{"formula": "GaN", "case": "nearest-neighbor Fe_Ga–Al_Ga pair, charge 0, spin 5/2, about C1 symmetry, nucleus: Ga with 4 N at 1.95 Å, 3.2 Å from the atom with the most spin", "xc": "DD-PBE0 on HSE06 geometries", "CQ(⁶⁹Ga) [MHz]": -1.96, "site spin magnetisation (Voronoi-cell integration) [electrons]": 0.010}
{"formula": "beta-Ga2O3", "case": "nearest-neighbor Ti_Ga–Ca_Ga pair, charge +1, spin 1/2, on the Ga site with 6 O at a mean 2.00 Å and the Ga site with 6 O at a mean 2.00 Å, about C1 symmetry, nucleus: Ga with 6 O at 1.93 to 2.07 Å, 2.07 Å from the atom with the most spin", "xc": "r²SCAN on HSE06 geometries", "CQ(⁶⁹Ga) [MHz]": 12.8, "site spin magnetisation (Voronoi-cell integration) [electrons]": -0.006}